crystal	space group	system	functional	remark	result
orthorhombic ZrTiN	Pmmn	Hf_Zr, doped with 12.5% hafnium	v2-sregTM	-	N(E) within ~0.4 eV of EF 0.689 states/eV per atom
orthorhombic NbWS3Te	Pmm2	Ga_W (10-fold site), 1 out of 4	DFT-LDA	-	N(E) within ~0.4 eV of EF 0.315 states/eV per atom
La2Ni3Pd3Au	Cm	-	HSE06 hybrid DFT	-	theoretical energy band gap 0.00 eV
MgSnSb2	I-42d	(110) surface, 6.9 Å film	HSE06 hybrid DFT	-	ionization potential 5.17 eV
tetragonal WGe2	I4/mmm	Mn_Ge, 1 out of 18	HSE06 hybrid DFT	-	N(E) within ~0.4 eV of EF 0.199 states/eV per atom; spin polarization near the Fermi level 29.44 %; total spin magnetic moment of the cell 3.517 μB; highest spin moment of any atom 4.085 μB
(110)-oriented monoclinic W2Co3Pt4 surface	C2/m	slab thickness = 10.3 Å	HSEsol	doubtful	workfunction 4.50 eV
(001)-oriented monoclinic Ta2Pt4Ni3 surface	C2/m	slab thickness = 15.1 Å	HSE06 hybrid DFT	doubtful: it includes the strain energy of another functional's geometry	γ_surf 2.51 J m⁻²
monoclinic Rb2Ti6O13	C2/m	-	GW (G0W0@r²SCAN)	-	theoretical widest band gap in the vicinity of the Fermi level 4.652 eV; theoretical highest occupied to lowest unoccupied eigenvalue gap 4.652 eV
tetragonal Sr3Ca4Zn	P4/mmm	C_i⁰, 32 atoms per supercell	r²SCAN+D3(BJ)-ATM	-	N(E) within ~0.4 eV of EF 1.006 states/eV per atom
(100)-oriented monoclinic Ca2Pd2Ga surface	C2/c	slab thickness = 4.8 Å	rev-vdW-DF2	-	workfunction 3.12 eV
(101)-oriented tetragonal Tb2BiO2 surface	I4/mmm	slab thickness = 3.7 Å	DFT (PBEsol)	-	net spin moment 2.39 μB per atom
trigonal ordered In0.625Ga0.375Se0.5S0.5	P3m1	V_Ga⁰ (site 2 of 3), 48-atom simulation cell, with respect to the elemental phases	HSE06+D3(BJ)	doubtful: it includes the strain energy of another functional's geometry	defect formation energy 3.61 eV
cubic NiTl2OsO6	Fm-3m	In_Ni, 1 out of 4	DFT (PBEsol)	not the ground state; doubtful: the moment doesn't fit the electron count, so bands are partly filled on this k-mesh	total spin magnetic moment of the cell 6.476 μB; highest spin moment of any atom 1.601 μB
(001)-oriented monoclinic TaW2Mo8 surface	C2/m	slab thickness = 5.9 Å	r²SCAN+SOC	-	workfunction 3.82 eV
tetragonal Ti4AuZn	P4/mmm	Nb_Ti (next to 8 Ti and 4 Zn), 1 out of 16	rVV10	doubtful: it includes the strain energy of another functional's geometry	substitution energy 0.48 eV
La2YScO6	R3	-	r²SCANh	-	theoretical energy band gap 5.43 eV
(100)-oriented tetragonal Pt4PdCu4 surface	I4/mmm	slab thickness = 8.0 Å	DFT (PBEsol)	-	γ_surf 2.36 J m⁻²
(001)-oriented orthorhombic Ti3MoC3 surface	Cmcm	slab thickness = 10.7 Å	HSE06 hybrid DFT	-	workfunction 4.19 eV
(110)-oriented cubic PdAl2 surface	Fm-3m	slab thickness = 14.6 Å	HSE06 hybrid DFT	-	N(E) within ~0.2 eV of EF 0.323 states/eV per atom
monoclinic CdSbP	C2	-	DFT (PBEsol)	-	Debye temperature derived from elastic moduli 211.5 K
cubic CaYAuSn	F-43m	-	PET-MAD-S 1.6 (machine-learned potential)	-	volume per atom 25.9 Å3/atom
cubic MnAl	Pm-3m	In_Mn, 1 out of 16	PET-OMat-S (machine-learned potential)	-	substitution energy 2.42 eV
CuBS2	I-42d	O substituting for S, 1 in 16	DFT-LDA	doubtful: it includes the strain energy of another functional's geometry	substitution energy -1.51 eV
monoclinic ordered Pt2ZnSi0.5Ge0.5	Pm	-	DFT-LDA	doubtful: it includes the strain energy of another functional's geometry	energy of mixing ΔE_mix (reference states: Pt2ZnSi and Pt2ZnGe, both in space group P21/m) 7.790 meV atom⁻¹